zinc-blende InP (F-43m), As migration by the vacancy mechanism, path: the lowest for long-range travel, on P's site, paired with a vacancy of P, charge -1 by HSE06 hybrid DFT (remark: a rival form or path lies close; the same calculation in r2SCAN missed its lab check) → lowest principal value of the elastic dipole difference, saddle point minus orientation-averaged ground state (positive = expansive) -5.2 eV, middle principal value of the elastic dipole difference between the transition state and the orientational average of the ground state, positive for expansion 3.1 eV, largest principal value of the saddle-point elastic dipole tensor relative to the orientationally averaged ground-state dipole tensor (positive for lattice expansion) 11.4 eV
cubic AsB (F$\bar{4}$3m, no. 216), interstitial platinum diffusion, path: the lowest for long-range travel, charge 0 by DFT (PBEsol) (remark: not checked against measurements) → lowest principal value of the elastic dipole difference, saddle point minus orientation-averaged ground state (positive = expansive) -6.5 eV, middle principal value of the elastic dipole difference between the transition state and the orientational average of the ground state, positive for expansion 9.2 eV, largest principal value of the saddle-point elastic dipole tensor relative to the orientationally averaged ground-state dipole tensor (positive for lattice expansion) 11.9 eV
cubic O$_{3}$Y$_{2}$ (Ia$\bar{3}$, no. 206), yttrium-vacancy-assisted migration of yttrium-site beryllium, path: the lowest for long-range travel, charge -4 by DFT (PBEsol) (remark: the pair may not be bound; a rival form or path lies close; not checked against measurements) → lowest principal value of the elastic dipole difference, saddle point minus orientation-averaged ground state (positive = expansive) -4.3 eV, middle principal value of the elastic dipole difference between the transition state and the orientational average of the ground state, positive for expansion 1.1 eV, largest principal value of the saddle-point elastic dipole tensor relative to the orientationally averaged ground-state dipole tensor (positive for lattice expansion) 10.0 eV
wurtzite BeO (P63mc), S migration by the interstitial mechanism, path: the lowest for long-range travel along one line, charge +2 by HSE06 hybrid DFT (remark: a rival form or path lies close; not checked against measurements) → lowest principal value of the elastic dipole difference, saddle point minus orientation-averaged ground state (positive = expansive) -5.3 eV, middle principal value of the elastic dipole difference between the transition state and the orientational average of the ground state, positive for expansion 2.5 eV, largest principal value of the saddle-point elastic dipole tensor relative to the orientationally averaged ground-state dipole tensor (positive for lattice expansion) 9.6 eV
BN (F$\bar{4}$3m, no. 216), nitrogen-vacancy-assisted migration of nitrogen-site oxygen, path: the lowest for long-range travel, charge +2 by DFT (PBEsol) (remark: the pair may not be bound; a rival form or path lies close; not checked against measurements) → lowest principal value of the elastic dipole difference, saddle point minus orientation-averaged ground state (positive = expansive) -11.6 eV, middle principal value of the elastic dipole difference between the transition state and the orientational average of the ground state, positive for expansion 10.6 eV, largest principal value of the saddle-point elastic dipole tensor relative to the orientationally averaged ground-state dipole tensor (positive for lattice expansion) 32.4 eV
theta-Al$_{2}$O$_{3}$ (C2/m, no. 12), interstitial palladium diffusion, path: the lowest for long-range travel along one line, charge +2 by DFT (PBEsol) (remark: a rival form or path lies close; not checked against measurements) → lowest principal value of the elastic dipole difference, saddle point minus orientation-averaged ground state (positive = expansive) -9.6 eV, middle principal value of the elastic dipole difference between the transition state and the orientational average of the ground state, positive for expansion 7.2 eV, largest principal value of the saddle-point elastic dipole tensor relative to the orientationally averaged ground-state dipole tensor (positive for lattice expansion) 13.9 eV
C-type O$_{3}$Sc$_{2}$, interstitial beryllium diffusion, path: the lowest for long-range travel, charge +2 by HSE06 hybrid DFT (remark: not checked against measurements) → lowest principal value of the elastic dipole difference, saddle point minus orientation-averaged ground state (positive = expansive) -12.8 eV, middle principal value of the elastic dipole difference between the transition state and the orientational average of the ground state, positive for expansion -3.8 eV, largest principal value of the saddle-point elastic dipole tensor relative to the orientationally averaged ground-state dipole tensor (positive for lattice expansion) -1.2 eV
quartz-type GeO$_{2}$, oxygen-vacancy-assisted migration of oxygen-site chlorine, path: the lowest for long-range travel along one line, charge +3 by HSE06 hybrid DFT (remark: the pair may not be bound; a rival form or path lies close; depends on the cell's size; not checked against measurements) → lowest principal value of the elastic dipole difference, saddle point minus orientation-averaged ground state (positive = expansive) -23.4 eV, middle principal value of the elastic dipole difference between the transition state and the orientational average of the ground state, positive for expansion 0.6 eV, largest principal value of the saddle-point elastic dipole tensor relative to the orientationally averaged ground-state dipole tensor (positive for lattice expansion) 5.8 eV